Simulation summary

| Compound | Space group | System | Functional | Reciprocal of the direction-averaged inverse hole effective mass [mₑ] |
|---|---|---|---|---|
| Y2CdSe4 | Fd-3m | pressure: 1.5 GPa | RPBE | 0.356 |